DFT results

1. La-doped zinc-blende Ga0.75Sc0.25N (8.33% of cations replaced), stress-free, one quasi-random Ga32Sc12La4N48 cell: DFT-PBEsol (remark: not checked against measurements) a 4.667 Å
2. CsCl-type CaTl (space group Pm-3m, #221): DFT-PBEsol lattice constant a 3.821 Å [measured: a = 3.855 Å (CsCl type)]
3. wurtzite ZnO with Sc on 4.17% of the cation sites and compensating vacancies on 2.08% of the cation sites, stress-free, one quasi-random Zn45Sc2O48 cell: DFT (LDA) a 3.205 Å, unit-cell parameter c 5.115 Å
4. Si-substituted Pca2₁ ZrO2, 6.25% of cation sites, (111) film at 0% biaxial strain, one quasi-random Zr30Si2O64 cell: DFT-PBEsol (remark: not checked against measurements) a 5.277 Å, b 5.040 Å, unit-cell parameter c 5.043 Å
5. polar orthorhombic HfO2 whose cation sites are 3.12% Gd and 3.12% Sc, with 1.56% of the O sites vacant to compensate, stress-free, one quasi-random Hf30GdScO63 cell: r²SCAN+rVV10 (remark: not checked against measurements) a 5.237 Å, b 5.031 Å, unit-cell parameter c 5.068 Å
6. (Zn, Zr) co-doped layered hexagonal AlN with 16.7% Zn and 16.7% Zr on the cation sites, layers held flat, stress-free, one quasi-random Al32Zn8Zr8N48 cell: DFT (LDA) (remark: not checked against measurements) a 3.369 Å, unit-cell parameter c 4.314 Å
7. ZrIr3B4 (space group P6_3/m, #176): DFT (r2SCAN) lattice constant a 7.586 Å, c-axis length 3.528 Å
8. GaN in the flat-layer P6_3/mmc-type hexagonal structure (planarity imposed), 50% of cation sites occupied by Y, stress-free, one quasi-random Ga24Y24N48 cell: DFT (LDA) (remark: not checked against measurements) a 3.633 Å, unit-cell parameter c 4.755 Å
9. LaRhIn (space group P-62m, #189): DFT (r2SCAN) lattice constant a 7.639 Å, c-axis length 4.142 Å [measured: a = 7.61, c = 4.129 Å (Fe2P type)]
10. zinc blende ZnO co-doped with 4.17% Na and 4.17% Sc on the cation sites, stress-free, one quasi-random Zn44Na2Sc2O48 cell: DFT (LDA) (remark: not checked against measurements) a 4.517 Å
11. wurtzite GaN doped with 41.7% Sc on the cation sites, (0001) film at 0% biaxial strain, one quasi-random Ga28Sc20N48 cell: DFT (LDA) (remark: not checked against measurements) a 3.303 Å, unit-cell parameter c 5.124 Å
12. polar orthorhombic (Pca21) HfO2 with Gd on 6.25% of the cation sites, Si on 3.12% of the cation sites and compensating vacancies on 1.56% of the O sites, stress-free, one quasi-random Hf29Gd2SiO63 cell: hybrid DFT (HSE06) (remark: not checked against measurements) a 5.260 Å, b 5.060 Å, unit-cell parameter c 5.089 Å
13. Al0.67Sc0.33N in the flat-layer P6_3/mmc-type hexagonal structure (planarity imposed), 8.33% of cation sites occupied by Y, stress-free, one quasi-random Al28Sc16Y4N48 cell: r²SCAN+rVV10 (remark: not checked against measurements) a 3.487 Å, unit-cell parameter c 4.376 Å
14. wurtzite-type AlN with zinc substituted on 8.33% and hafnium on 8.33% of the cation sites, (0001) film at -3% biaxial strain, one quasi-random Al40Zn4Hf4N48 cell: r²SCAN+rVV10 (remark: not checked against measurements) a 3.067 Å, unit-cell parameter c 5.110 Å
15. rock-salt MgO, (001) film clamped to the lattice of TiN, space group I4/mmm, pseudocubic axes a ≤ b: r²SCAN+rVV10 (remark: not checked against measurements; functionals give different space groups) lattice constant a 4.224 Å, lattice constant b 4.224 Å, c-axis length 4.166 Å, formula-unit volume 18.58 Å3
16. wurtzite ZnO doped with 8.33% Ca on the cation sites, (0001) film at -2% biaxial strain, one quasi-random Zn44Ca4O48 cell: r²SCAN+rVV10 (remark: not checked against measurements) a 3.206 Å, unit-cell parameter c 5.330 Å
17. Er-doped polar orthorhombic HfO2 (Pca2₁) with Er on 6.25% of cation sites and charge-compensating vacancies on 1.56% of O sites, (111) film at +2% biaxial strain, one quasi-random Hf30Er2O63 cell: r²SCAN+rVV10 (remark: not checked against measurements) a 5.286 Å, b 5.076 Å, unit-cell parameter c 5.105 Å
18. polar orthorhombic (Pca21) HfO2 with W on 6.25% of the cation sites and compensating vacancies on 3.12% of the cation sites, stress-free, one quasi-random Hf29W2O64 cell: DFT (r2SCAN) (remark: not checked against measurements) a 5.255 Å, b 5.012 Å, unit-cell parameter c 5.049 Å
19. Ir2Si (space group Pnma), axes b < a < c: DFT (r2SCAN) lattice constant a 5.283 Å, lattice constant b 3.984 Å, c-axis length 7.670 Å
20. (10-10)-oriented 180° domain wall in Al0.574Zn0.213Hf0.213N with the wurtzite structure, the zigzag inversion boundary IDB*, one random arrangement of 216 sites: r²SCAN+rVV10 lattice parameter a of a single domain 3.242 Å, single-domain lattice constant c 5.082 Å
21. NaCl-type Al0.67Sc0.33N with La substituting 2.08% of the cations, stress-free, one quasi-random Al31Sc16LaN48 cell: DFT (r2SCAN) (remark: not checked against measurements) a 4.259 Å
22. Pca2_1 ZrO2:Mo with 12.5% Mo and 6.25% charge-compensating vacancies, both on the cation sublattice, stress-free, one quasi-random Zr26Mo4O64 cell: DFT-PBEsol (remark: not checked against measurements) a 5.288 Å, b 5.032 Å, unit-cell parameter c 5.080 Å
23. anatase TiO2 with 1 Hf for Ti in 8 formula units, (101) film at +2% biaxial strain, space group P1, the ideal anatase cell's axes: DFT-PBEsol (remark: not checked against measurements) lattice constant a 3.746 Å, lattice constant b 3.871 Å, c-axis length 9.846 Å, formula-unit volume 35.68 Å3, maximum deviation from 90° of the angles between lattice vectors 1.5 deg
24. wurtzite-type AlN with zinc substituted on 4.17% and germanium on 4.17% of the cation sites, stress-free, one quasi-random Al44Zn2Ge2N48 cell: r²SCAN+rVV10 (remark: not checked against measurements) a 3.109 Å, unit-cell parameter c 4.994 Å